Computed values

At the mBEEF level, In2Al2PAs3 [Cmm2] shows a cell volume per atom of 24.8 Å3/atom.